Crystal, Functional, Remark, Result
decomposition of surface-bound CH2CH(CH2)O to surface-bound CH2CH(CH)O and hydrogen adatom on Ir(111), harmonic transition-state theory on r²SCAN+rVV10//rev-vdW-DF2, the same calculation in rev-vdW-DF2 missed its lab check on barriers, "log10 of the forward rate constant in s⁻¹ (200 °C) 5.9; log10 of the forward rate constant in s⁻¹ (300 °C) 7.1; log10 of the forward rate constant in s⁻¹ (400 °C) 8.0; log10 of the backward rate constant in s⁻¹ (300 °C, per site at unit coverages) 9.2"
the reaction Ni(CH2CHCH2)(Cp)* → Ni(CH2CHCH)(Cp)* + H* on Si-terminated NiSi2(111), harmonic transition-state theory on r²SCAN+rVV10//rev-vdW-DF2, the same calculation in rev-vdW-DF2 missed its lab check on barriers, "log10 of the forward rate constant in s⁻¹ (200 °C) 0.0; log10 of the forward rate constant in s⁻¹ (300 °C) 2.3; log10 of the forward rate constant in s⁻¹ (400 °C) 3.8; log10 of the backward rate constant in s⁻¹ (300 °C, per site at unit coverages) -3.3; log10 of the reaction probability per collision from the gas (300 °C) -0.1"
dissociation of adsorbed CHNH2 into adsorbed NH2 and CH on the Si-terminated (112) surface of tetragonal MoSi2, harmonic transition-state theory on r²SCAN+rVV10//rev-vdW-DF2, the same calculation in rev-vdW-DF2 missed its lab check on barriers; the surface itself rearranges, "log10 of the forward rate constant in s⁻¹ (200 °C) 6.9; log10 of the forward rate constant in s⁻¹ (300 °C) 7.9; log10 of the forward rate constant in s⁻¹ (400 °C) 8.6; log10 of the backward rate constant in s⁻¹ (300 °C, per site at unit coverages) -7.2"
CHCHCH* → C2H2* + CH* on Si-terminated CoSi2(111), harmonic transition-state theory on RPBE//rev-vdW-DF2, -, "log10 of the forward rate constant in s⁻¹ (200 °C) -1.1; log10 of the forward rate constant in s⁻¹ (300 °C) 1.3; log10 of the forward rate constant in s⁻¹ (400 °C) 3.0; log10 of the backward rate constant in s⁻¹ (300 °C, per site at unit coverages) 9.0"